Simulation summary

Q: What does LAK give for tetragonal GaMg (I4₁/a) (r2SCAN structure)?
A: The ballistic conductance per area (across the (001) plane) is 0.386 ×10¹⁵ S/m², the ballistic conductance per area (across the (100) plane) is 0.505 ×10¹⁵ S/m², the ballistic conductance per area (across the (110) plane) is 0.507 ×10¹⁵ S/m², the ballistic conductance per area (across the (101) plane) is 0.405 ×10¹⁵ S/m² and the ballistic conductance per area (across the (111) plane) is 0.417 ×10¹⁵ S/m².